Within r²SCAN, In₂GaP₂As (space group #71) (under an applied pressure of 20 GPa) is found to have a calculated bandgap energy of 0.0 eV. Na₆CrFeSi₂C₂O₁₄ (space group #6) ([010], [100] shear strain component = +2.25%) was studied in LDA+U (remark: not the ground state), where its calculated bandgap energy equals 2.0 eV.